Calculated properties

At the r²SCAN+rVV10 level, cinnabar-type HgTe shows a phonon free energy at 50 K of 11 meV per atom, a phonon free energy at 100 K of 0.0 meV per atom, a phonon free energy at 200 K of -39 meV per atom, a phonon free energy at 298 K of -90 meV per atom, a phonon free energy at 600 K of -291 meV per atom and a phonon free energy at 1000 K of -618 meV per atom. At the r2SCAN level, Zr₃Ni₄Bi₂Sb₂ (I-42m) shows a phonon free energy at 50 K of 30 meV per atom, a phonon free energy at 100 K of 26 meV per atom, a phonon free energy at 200 K of 8 meV per atom, a phonon free energy at 298 K of -22 meV per atom, a phonon free energy at 600 K of -157 meV per atom and a phonon free energy at 1000 K of -394 meV per atom. At the r²SCAN+U level, Ba₃Zr₂VO₉ (C2/m) shows a phonon free energy at 50 K of 55 meV per atom, a phonon free energy at 100 K of 53 meV per atom, a phonon free energy at 200 K of 41 meV per atom, a phonon free energy at 298 K of 21 meV per atom, a phonon free energy at 600 K of -79 meV per atom and a phonon free energy at 1000 K of -268 meV per atom. At the r2SCAN level, paralstonite BaCa(CO₃)₂ shows a phonon free energy at 50 K of 97 meV per atom, a phonon free energy at 100 K of 95 meV per atom, a phonon free energy at 200 K of 85 meV per atom, a phonon free energy at 298 K of 68 meV per atom, a phonon free energy at 600 K of -16 meV per atom and a phonon free energy at 1000 K of -176 meV per atom.